First-principles data

At the GGA-PBE level, SnPbSe2 (space group P1, triclinic) shows a calculated gap between filled and empty levels of 0.095 eV.
According to GGA-PBEsol, SnPbTe2 (space group Cmmm, orthorhombic) (biaxial ε_∥ = -1% in (110) ∥ {100}_cubic) has a calculated gap between filled and empty levels of 0.049 eV.
At the HSE level, a neutral Cu_{i} center in rhombohedral Al4C3 (space group R-3m, rhombohedral) (28-atom host supercell) shows a calculated gap between filled and empty levels of 0.000 eV.
According to GGA-PBE, a P_{Ge} center in ordered Sn0.5Ge0.5 (space group P6_3mc, hexagonal) (with 25% phosphorus) has a calculated gap between filled and empty levels of 0.000 eV.
At the r²SCAN level, an I_{S} center in S (space group P3_221, trigonal) (site fraction 1/27) shows a calculated gap between filled and empty levels of 0.760 eV.
At the GGA-PBE level, a neutral V_{Si} center (site 2 of 5) in ordered Ge0.2Si0.8 (space group Cm, monoclinic) (30-atom host supercell) shows a calculated gap between filled and empty levels of 0.000 eV.
At the GGA-PBEsol level, a neutral V_{P} center (next to 2 P) in HgP4 (space group P2_1/c, monoclinic) (40-atom host supercell) shows a calculated gap between filled and empty levels of 0.000 eV.
At the DFT-LDA level, a neutral V_{Te} center (site 1 of 7) in ordered MoSe0.25Te1.75 (space group P3m1, trigonal) (36-atom host supercell) shows a calculated gap between filled and empty levels of 0.000 eV.
According to GGA-PBE, ordered Sn0.125Si0.875 (space group Pm, monoclinic) ((001) biaxial strain ε = -1% (a {10-10} plane of the underlying hexagonal structure)) has a calculated gap between filled and empty levels of 0.000 eV.
According to GGA-PBE, a neutral Cu interstitial in rock-salt SnTe (space group Fm-3m) (32-atom cell) has a calculated gap between filled and empty levels of 0.000 eV.
According to GGA-PBEsol, Si substituting for In (site 2 of 3) in In5P3As2 (space group I-4m2) (20% Si) has a calculated gap between filled and empty levels of 0.000 eV.
According to r²SCAN, a P_{Si} center (next to 4 Si) in SnGeSi4 (space group P3m1, trigonal) (site fraction 1/16) has a calculated gap between filled and empty levels of 0.000 eV.
At the PBE+D3(BJ) level, a neutral P_{i} center in Al2BP3 (space group I-4m2, tetragonal) (30-atom host supercell) shows a calculated gap between filled and empty levels of 0.000 eV.
At the RPBE level, ordered MoS0.25Te1.75 (space group P3m1, trigonal) shows a calculated gap between filled and empty levels of 0.000 eV.
According to DFT-LDA, Sc2YN3 (space group I4/mmm, tetragonal) has a calculated gap between filled and empty levels of 0.000 eV.
At the GGA-PBEsol level, zincblende GaSb (space group F-43m, cubic) shows a calculated gap between filled and empty levels of 0.000 eV.
According to GGA-PBE, an In_{Co} center (4-fold site) in Co3O4 (space group I4_1/amd, tetragonal) (site fraction 1/12) (remark: doubtful: the cells may be in different spin or electronic states, so their differences needn't come from the stated change) has a calculated gap between filled and empty levels of 0.000 eV.
At the SCAN level, a P_{S} center (site 3 of 7) in Sn3Hf2S7Se3 (space group P3m1, trigonal) (with 14.3% phosphorus) shows a calculated gap between filled and empty levels of 0.000 eV.
At the r²SCAN+rVV10 level, a neutral V_{W} center (site 3 of 3) in ordered WS1.5Se0.5 (space group P-6m2, hexagonal) (36-atom host supercell) (remark: doubtful: the moment doesn't fit the electron count, so bands are partly filled on this k-mesh) shows a calculated gap between filled and empty levels of 0.000 eV.
According to optB86b-vdW, ordered Si0.5Ge0.5 (space group Cm, monoclinic) has a calculated gap between filled and empty levels of 0.149 eV.
At the HSE level, a Ge_{P} center (site 2 of 3) in ordered AlP0.75As0.25 (space group R3m, rhombohedral) (site fraction 1/12) shows a calculated gap between filled and empty levels of 0.000 eV.
According to mBJ, a neutral V_{Si} center (site 2 of 2) in Ge2Si (space group P3m1, trigonal) (24-atom supercell under +4.5% (0001) biaxial strain ({111} of the parent cubic lattice)) has a calculated gap between filled and empty levels of 0.000 eV.
According to mBJ, an In_{Mg} center (7-fold site) in α-Mg3Sb2 (site fraction 1/27) has a calculated gap between filled and empty levels of 0.000 eV.
According to GGA-PBE, ordered Hg0.5Zn0.5Te (space group P-4m2, tetragonal) has a calculated gap between filled and empty levels of 0.145 eV.
According to HSE, a neutral In-on-As antisite in In2Ga2P3As (space group R3m) (32-atom cell) has a calculated gap between filled and empty levels of 0.000 eV.
According to GGA-PBEsol, a Ga_{Ge} center (site 2 of 2) in 4H-Ge (with 3.12% gallium) has a calculated gap between filled and empty levels of 0.000 eV.
According to PBEsol+D3(BJ), a neutral Se vacancy (site 1 of 3) in Sn4S5Se3 (space group Pm) (24-atom cell) has a calculated gap between filled and empty levels of 0.087 eV.
At the GGA-PBE level, a Cl_{S} center (site 2 of 4) in CdS (space group P6_3mc, hexagonal) (site fraction 1/24) shows a calculated gap between filled and empty levels of 0.000 eV.
At the GGA-PBE level, a Ge_{In} center (site 1 of 2) in In2CuAgTe4 (space group I-4, tetragonal) (site fraction 1/8) shows a calculated gap between filled and empty levels of 0.000 eV.
At the GGA-PBEsol level, S substituting for As (site 5 of 6) in InGa4AlAs6 (space group P3m1) (4.17% S) shows a calculated gap between filled and empty levels of 0.000 eV.
According to vdW-DF-C09, a neutral V_{Ge} center (site 4 of 4) in GeSi2 (space group Cm, monoclinic) (36-atom host supercell) has a calculated gap between filled and empty levels of 0.000 eV.
At the HSE06@PBE level, a neutral V_{S} center in thenardite (Na2SO4) (28-atom host supercell) shows a calculated gap between filled and empty levels of 3.112 eV, a net spin moment of the cell of 6 μB and a largest spin moment on one atom of 0.911 μB.